First-principles data

## non-crystalline In-Ga oxide of metal composition In:Ga = 1:1, O atom (neighbours Ga at 1.86 Å (which has 4 O), Ga at 1.91 Å (5 O), In at 2.14 Å (5 O); 2.58 Å from the defect) at interstitial H (charge -1; as H on metal; nearest metals In at 1.8 Å, Ga at 2.1 Å, In at 2.3 Å, Ga at 3.3 Å and In at 3.4 Å)
HSE06 on r2SCAN geometries results
remark: such values missed their lab check; a learned potential made the glass; usually not the lowest form at this charge
C_Q (e²qQ/h) of ¹⁷O: -3.89 MHz
η (EFG): 0.61

## PdBi2 (space group I4/mmm, tetragonal), after r2SCAN structural relaxation
r2SCAN with spin–orbit coupling results
remark: without dispersion, so weakly bound layers or chains may lie too far apart; the lattice has imaginary phonons at 295 K in one or more functionals
⟨vF⟩: 7.09 ×10⁵ m/s

## displacement of 2 H2O from aqueous [Y(H2O)8]³⁺ by one HO2⁻ anion to form [Y(HO2)(H2O)6]²⁺, ligand, in any protonation state: peroxide
LC-ωPBE-D3(BJ)/SMD//B3LYP-D4 with no outer waters results
remark: the same calculation in ωB97M-V/SMD missed its lab check; the method's mean absolute error on like measurements is 8.8 log units
log K for binding at 25 °C: 14.1

## scandium–cesium neutral-atom pair in isolation, energies in the center-of-mass system, collision at zero impact parameter, lowest state found
scalar-relativistic MP2 results
remark: not checked against measurements
r_min at 1000 eV: 0.614 angstrom
r_min at 3000 eV: 0.427 angstrom

## gas-phase dissociative ionization e⁻ + SiEtCl2 → SiCl2 + C2H5⁺ + 2 e⁻
B2GP-PLYP-D3(BJ)//ωB97X-D3(BJ) results
remark: not checked against measurements
thermodynamic threshold (T = 0 K): 10.00 eV

## Si dangling-bond defect of the Si_2O≡Si type near the interface of HfSiO4 on Si(001), 0.7 Å beneath the top (001) surface of Si in contact with HfSiO4, interface 1
hybrid DFT (HSE06) results
remark: one site in one model; this method failed its lab check
(0/-1) charge transition level above the a-HfSiO4 VBM: 3.82 eV
trap level (0/-1) below EC of a-HfSiO4: 2.08 eV

## Y-for-Ga substitution at the (10-10) 180° domain wall of wurtzite-structure GaN, inversion boundary IDB* with zigzag structure, defect with q = 0, periodic wall area 99 Å² per defect
PBEsol on r2SCAN+rVV10 geometries results
remark: not checked against measurements
defect–wall interaction energy, with attraction counted as positive: 0.145 eV
absolute energy difference between the two domains: 0.000 eV

## decomposition CH3CH* → CH3C* + H* over Si-terminated PtSi(011), indexed with b < a < c
harmonic transition-state theory on rev-vdW-DF2 results
remark: this method missed its lab check on barriers
log10(kf/s⁻¹) at 200 °C: -2.1
log10(kf/s⁻¹) at 300 °C: 0.6
log10(kf/s⁻¹) at 400 °C: 2.5